Computed values

DFT (PBEsol) run on Y₄AuAg₃ (P4/mmm), neutral Y on the Au site (YAu), 32-atom supercell, referenced to the pure elements finished: defect formation enthalpy ΔH_f = 3.02 eV
GAM run on In8P5As2Sb (Amm2), neutral P vacancy (site 1 of 2), 32-atom cell, from the pure elements (remark: doubtful: it includes the strain energy of another functional's geometry) finished: defect formation enthalpy ΔH_f = 1.89 eV
DFT (PBEsol) run on Ca2Rh3P (R-3m), neutral Ca-on-Rh antisite, 24-atom cell, from the pure elements finished: defect formation enthalpy ΔH_f = 1.98 eV
PET-OMAD-S (machine-learned potential) run on ordered PbS₀.₅Te₀.₅ (P1̄), neutral vacant S site (VS), 32-atom supercell, referenced to the pure elements finished: defect formation enthalpy ΔH_f = 2.04 eV
rVV10 run on AuSb2F12 (P-1), neutral F vacancy (site 4 of 6), 30-atom cell, from the pure elements finished: defect formation enthalpy ΔH_f = 2.53 eV
DFT (PBEsol) run on Zr₈C₃N₅ (Cm), neutral vacant N site (VN) (site 4 of 5), 48-atom supercell, referenced to the pure elements finished: defect formation enthalpy ΔH_f = 3.04 eV
BLYP run on W₃B (Cmcm), neutral vacant B site (VB), in the boron-rich limit, using a cell of 24 atoms (remark: doubtful: it includes the strain energy of another functional's geometry) finished: defect formation enthalpy ΔH_f = 1.61 eV
r2SCAN meta-GGA run on Nb₂TiSiC₄ (P3m1), neutral vacant C site (VC) (next to 4 Nb), 32-atom supercell, referenced to the pure elements finished: defect formation enthalpy ΔH_f = 0.75 eV
MS-PBEl run on ScCu₈Sn₃ (P3m1), neutral vacant Sn site (VSn) (next to 12 Cu and 4 Sn), 36-atom supercell, referenced to the pure elements (remark: doubtful: it includes the strain energy of another functional's geometry) finished: defect formation enthalpy ΔH_f = 0.13 eV
HSE06 hybrid DFT run on TlCdSb (Pnma), neutral Cd-on-Tl antisite, 24-atom cell, from the pure elements (remark: doubtful: it includes the strain energy of another functional's geometry) finished: defect formation enthalpy ΔH_f = 0.60 eV
r2SCAN+SOC run on Au₂Ag₃ (C2/m), neutral B interstitial (Bᵢ), in the silver-rich limit, using a cell of 30 atoms (remark: doubtful: it includes the strain energy of another functional's geometry) finished: defect formation enthalpy ΔH_f = 1.95 eV
BLYP run on Zr₄Zn₃Al (P4/mmm), neutral B interstitial (Bᵢ), 32-atom supercell, referenced to the pure elements (remark: doubtful: it includes the strain energy of another functional's geometry) finished: defect formation enthalpy ΔH_f = 0.43 eV